| Crystal | Case | Functional | Remark | Result |
|---|---|---|---|---|
| surface reaction CHCHC(CCH)CHC_ads → CHCC(CH)CHC_ads + CH_ads over Ru(101̄5) | - | optB88-vdW//rev-vdW-DF2 | not checked against measurements | reaction energy with each species adsorbed separately 0.09 eV |
| clean (111) surface of copper | reaction Zr(NMe2)4 → C8H23N4Zr* + H* (by C-H scission; Zr(NMe2)4 = tetrakis(dimethylamido)zirconium) at a full inhibitor layer of acetic acid (bound by AcOH → C2H3O2* + ½ H2; 6.7 per nm²), 1.48 nm² cell | rev-vdW-DF2//r2SCAN+rVV10 | not checked against measurements; the inhibitors move aside, over an unknown barrier | reaction energy from the separated reactants to the adsorbed products -0.04 eV |
| AlN(0001), with three F for every four top Al atoms | etch step *AlF + *N + HF(g) + H2O(g) → *AlF-F + *N-H + H2O(g) (HF splitting its H-F bond over AlF and N, with H2O as the proton's relay), at a site with one N that starts bonded to Al at 1.91, Al at 1.93, Al at 1.94 and Al at 1.95 Å, 1.00 nm² cell | HSE06-D3(BJ)//r2SCAN+rVV10 | not checked against measurements; other bonds change too; the polar slab has an unscreened field | ΔE_rxn (separated reactants → separated products, best site found) -0.88 eV |
| Re(0001) with 1.0 Cl per nm² on its terrace | etch step *Re + *Cl → ReCl(g) (the Re is an adatom, and takes Cl from the terrace), 1.05 nm² cell | r2SCAN+rVV10 | not checked against measurements; the open-shell product is less sure | reaction energy with the separated products as the final state 6.63 eV; desorption energy (E_des) of the gas-phase product 6.84 eV |